First-principles data

CePu₂Br₆ (C2/m) | HSE06 | calculated band gap: 0.00 eV